Task: estimate the PBEsol result for a Eu-on-Sr substitution in Sr2MgRhO6 [R-3, No. 148] (1 in 6) (remark: not the ground state; doubtful).
Answer: lattice parameter a 5.558 Å, c-axis lattice parameter 13.34 Å, average distance from the impurity site to the 12 nearest atoms 2.728 Å and atomic volume change ΔΩ/Ω0 -0.708 %

Q: What does TM give for Ba2GaBi5 [I4mm, No. 107]?
A: The DOS within ~0.4 eV of EF is 0.521 states/eV per atom.

Q: What does r²SCAN give for a Pb-on-Pt substitution in Pt2Sn3 [P63/mmc, No. 194] (25% Pb)?
A: The lattice parameter a is 4.359 Å, the c-axis lattice parameter is 14.78 Å, the average distance from the impurity site to the 8 nearest atoms is 3.360 Å and the atomic volume change ΔΩ/Ω0 is 12.65 %.

Q: What does r²SCAN give for a thin film exposing the (110) face of Zr3Ti2Zn (about 9 Å thick, with Hf for the outermost Ti)?
A: The total magnetic moment per atom is 0.25 μB per atom.